| formula | space group | functional | lowest q = 0 optical phonon frequency ν_opt (minus sign if imaginary) [cm^-1] |
|---|---|---|---|
| ScInZn₃O₆ | R3m | MACE-MPA-0+D3(BJ) (machine-learned potential) | 55.36 |